First-principles data

formula; space group; method; remark; result
ZnVAsO6; P-31c; r²SCAN; -; effective mass of electrons 1.10 m_e
Na₃SiS₃; No. 14; r²SCAN; -; "DOS effective mass md* of the conduction band 0.70 m_e; effective conduction band density of states (300 K) 1.5e+19 cm⁻³; energy distance from the lowest conduction band to the next 0.22 eV; effective mass of holes 1.2 m_e; valence band DOS mass 1.5 m_e; valence band effective density of states Nv at 300 K 4.6e+19 cm⁻³"
Mg₃SeO₆; No. 148; r²SCAN; -; bulk elastic modulus 147 GPa
Rb₂HgZrCl₆; No. 148; HSE06; -; "theoretical lowest direct bandgap 3.08 eV; theoretical electronic band gap Eg with SOC included 3.06 eV; theoretical direct band gap with SOC 3.08 eV"
TlWAsO6; Ima2; r²SCAN; -; formation energy per atom -1.71 eV atom⁻¹
LiPbNpO5; C2/c; r²SCAN; -; "DOS effective mass md* of the conduction band 25 m_e; effective conduction band density of states (300 K) 3.1e+21 cm⁻³; energy distance from the lowest conduction band to the next 0.00 eV; effective mass of holes 3.1 m_e; valence band DOS mass 8.6 m_e; valence band effective density of states Nv at 300 K 6.3e+20 cm⁻³"
VFeGe; No. 12; r²SCAN; -; "Fermi-level DOS projected onto V 3d orbitals (per eV per V atom) 0.91; Fermi-level DOS projected onto Fe 3d orbitals (per eV per Fe atom) 0.68; Fermi-level DOS projected onto Ge 4s orbitals (per eV per Ge atom) 0.015; Fermi-level DOS projected onto Ge 4p orbitals (per eV per Ge atom) 0.12"
Ca₃InGa₂; No. 123; r²SCAN; -; "volume-normalized absorption cross section of a small nanosphere in water (400–700 nm) 25 μm²/μm³; volume-normalized absorption cross section of a small nanosphere in water (700–1350 nm) 5.5 μm²/μm³"
Sc5ZrIn4; P4/mmm; r²SCAN; metallic, and in good metals electrons carry most of the heat; "B/G ratio 1.76; speed of sound (longitudinal) 4.74 km s⁻¹; shear sound velocity 2.70 km s⁻¹; average sound speed v_avg 3.00 km s⁻¹; ΘD 316 K; κph,min 0.71 W/m·K"
Sc₄GeP₂; No. 63; r²SCAN; -; "nearest-neighbour Sc–P distance 2.56 Å; nearest-neighbour Sc–Ge distance 2.70 Å"
ZnFe₂(PO₄)₂; No. 15; r2SCAN+U; -; "electron effective mass at 7° from [101̄] 0.73 m_e; electron effective mass at 11° from [101] 0.78 m_e; me*[010] 0.86 m_e"
NiRh₄ZnAl₂; No. 123; r²SCAN; -; "perceptual lightness L* 81; CIE 1976 a* coordinate 0.00; yellowness (b*) 3; metric chroma C*ab 3"
AgCuAl₂Te₄; No. 121; r2SCAN+rVV10; -; "band gap pressure coefficient 67.2 meV/GPa; theoretical bandgap volume deformation potential αV -3.71 eV; theoretical volume deformation potential of the minimum direct band gap -3.71 eV; bulk modulus under hydrostatic loading 55.2 GPa"
KAgSeCl6; P312; r2SCAN+rVV10; -; "electric field gradient (EFG) Vzz at potassium nuclei -0.38 ×10²¹ V/m²; EFG asymmetry parameter η at the K site 0.01; size of the K NMR quadrupolar coupling CQ 0.561 MHz; max. NQR freq. (K) 0.280 MHz; electric field gradient (EFG) Vzz at silver nuclei 2.56 ×10²¹ V/m²; EFG asymmetry parameter η at the Ag site 0.00"
Na₄Ni₅O₁₀; No. 2; r2SCAN+U; -; "convex hull distance ΔE_hull 0.0 meV atom⁻¹; ρ_calc 4.70 g cm⁻³"
Rb₄AuSb; No. 15; r²SCAN; -; formation energy per atom -0.42 eV atom⁻¹
Ba₃CuGa₃; No. 12; r²SCAN; -; electronic DOS at the Fermi energy 0.57 per eV per atom
Sc6GeSi2Se3; C2/m; r²SCAN; -; "ε″ (interband, 0.5 eV) 15; ε″ (interband, 0.75 eV) 16; ε″ (interband, 1 eV) 15; ε″ (interband, 1.25 eV) 18; ε″ (interband, 1.5 eV) 18; ε″ (interband, 2 eV) 13"
Zr₁₁Ni₄Zn₉; No. 65; r²SCAN; -; "intraband plasma frequency 2.14 eV; √⟨v_F²⟩ 2.21 ×10⁵ m/s; ρλ 26.4 ×10⁻¹⁶ Ω m²; smallest principal plasma frequency 1.33 eV; ħω_p (max) 3.07 eV; ρ × λ (best axis) 14.0 ×10⁻¹⁶ Ω m²"
Hf₂Nb₂Rh; No. 139; r²SCAN; -; "ħω_p (intraband, unscreened) 4.92 eV; lowest bare plasma energy over all polarisations 3.05 eV; first (lowest) plasmon energy 12.65 eV; −ε1/ε2 at 633 nm 0.04; solar absorptance of an opaque sample 36 %; luminous transmittance of a 10 nm thick film 19 %"
Fe₆Co₅Ir; No. 71; r²SCAN; -; "magnetisation μ0M 2.33 T; spin polarization P at the Fermi energy -34 %"
CaPdAl₃; No. 62; r²SCAN; -; "ε″ (interband, 3 eV) 13; ε″ (interband, 5 eV) 5.7"
K₃Na₃MgCl₈; No. 166; r2SCAN+rVV10; -; "size of the Na NMR quadrupolar coupling CQ 0.985 MHz; max. NQR freq. (Na) 0.498 MHz; electric field gradient (EFG) Vzz at magnesium nuclei 0.151 ×10²¹ V/m²; EFG asymmetry parameter η at the Mg site 0.00; size of the Mg NMR quadrupolar coupling CQ 0.724 MHz; max. NQR freq. (Mg) 0.217 MHz"
TiNi₆Sn; No. 123; r²SCAN; -; "Bader partial charge averaged over Ti sites 1.46 e; Bader partial charge averaged over Ni sites -0.34 e; Bader partial charge averaged over Sn sites 0.56 e"